Simulation summary

formula & space group & case & functional & remark & result \\
\hline
CdZn2STe2 & I-4m2 & - & HSE06 & - & lowest optical phonon frequency at Γ (imaginary shown as negative) 41.49 cm^-1 \\
CuPt-ordered GaAs$_{0.5}$Sb$_{0.5}$ & R3m, No. 160 & (0001)-plane biaxial strain: +3% & LDA & - & V/N 26 Å3/atom \\
LiNaMoO$_{4}$ & I$\bar{4}$, No. 82 & - & LDA & - & conduction-band effective mass 5.21 m_e \\
ScCuAg & I4mm & - & r²SCAN & - & mass per unit volume 7.164 g/cm^3; mean distance to the closest neighbouring atom 2.780 Å; unit-cell edge length a 3.401 Å; cell length c 8.671 Å; mean bond length between the Cu site and its 10 nearest neighbours 2.812 Å \\
Pt$_{5}$GaP & P4/mmm, No. 123 & at the lattice parameters of Pt$_{5}$SnP & HSE06 & - & lowest optical phonon frequency at Γ (imaginary shown as negative) 49.19 cm^-1 \\
CdBe$_{3}$S$_{3}$Se & Pmm2, No. 25 & ε_[100] = +3%, uniaxial & HSE06 & - & computed band gap 3.5 eV \\
YWN$_{3}$ & Pm, No. 6 & - & r²SCAN & - & formation energy per atom -1.2 eV per atom \\
ordered Mg$_{0.25}$Zn$_{0.75}$S$_{0.5}$Se$_{0.5}$ & Pm, No. 6 & - & r²SCAN & - & V/N 22 Å3/atom \\
Ga6Se5S & P3m1 & - & r²SCAN & doubtful: it includes the strain energy of another functional's geometry & formation energy per atom -0.7 eV per atom \\
YTiBr$_{6}$ & R3, No. 146 & - & LDA & doubtful: it includes the strain energy of another functional's geometry & formation energy per atom -1.8 eV per atom \\
CaB$_{2}$HfO$_{6}$ & R$\bar{3}$c, No. 167 & - & r²SCAN & - & conduction-band effective mass 1.67 m_e \\
Hf3InN & Pmmm & - & WC & - & density of states within about 0.2 eV of the Fermi energy 0.654 states/eV per atom \\